Computed values

formula, space group, functional, result
titanium monosilicide, Cmcm, MS-PBEl, density of states within about 0.4 eV of the Fermi level 0.443 states/eV per atom
La₂Zn₃Cd, P6̄m2, HSE06, density of states within about 0.4 eV of the Fermi level 0.711 states/eV per atom; shear modulus (Hill average) 22.40 GPa; Young's modulus (Hill average) 58.07 GPa; highest zone-centre vibration of the computed cell 159.9 cm⁻¹; Poisson's ratio (Hill average) 0.296; longitudinal speed of sound in a polycrystal 3.397 km/s